DFT results

* TaW3Mo16N10 [Imm2]: r2SCAN shear modulus 106 GPa, Young's modulus 285 GPa
* Cd2SiTe4 [I-4]: r²SCAN+rVV10 net magnetic moment 0.00 μB/atom
* Ti3Pt2C2 [R-3m]: revTPSS formation energy -0.84 eV/atom
* Ti3AgAu2Al3 [Cmcm]: r2SCAN (remark: the magnetic order is undecided) largest atomic moment 0.81 μB, magnetisation 0.00 T, size of the spin polarisation at Fermi level 0.00 %, lead of parallel spins over the best other order -12.6 meV per magnetic atom